{"compound": "ZnGa2SiO6", "space_group": "P4/mmm, #123", "method": "GGA-PBE", "density of states within about 0.2 eV of the Fermi level [states/eV per atom]": 0.311}
{"compound": "IrPtSi2", "space_group": "Pmn21, #31", "system": "+3% shear, axes [010] and [100]", "method": "GGA-PBEsol", "density of states within about 0.2 eV of the Fermi level [states/eV per atom]": 0.130, "energy relative to the unstrained cell [meV/atom]": 3.538, "shear stress [GPa]": 2.601}
{"compound": "NbMoN2", "space_group": "P-6m2", "method": "optB88-vdW", "density of states within about 0.2 eV of the Fermi level [states/eV per atom]": 0.475, "mean Fermi velocity [10⁵ m/s]": 4.593}
{"compound": "tungsten monophosphide", "space_group": "P-6m2, #187", "system": "-1% [11-20] uniaxial strain", "method": "rVV10", "density of states within about 0.2 eV of the Fermi level [states/eV per atom]": 0.409, "mean Fermi velocity [10⁵ m/s]": 6.425, "energy relative to the unstrained cell [meV/atom]": 1.295, "uniaxial stress, positive in tension [GPa]": -2.780}